Simulation summary

According to r2SCAN, MnCrTa₄ (P4/mmm, #123) has a states at the Fermi level of 0.63 per eV per atom.
At the r2SCAN level, Pd₁₅MnSb₄ (P4/mmm, #123) shows a states at the Fermi level of 0.40 per eV per atom.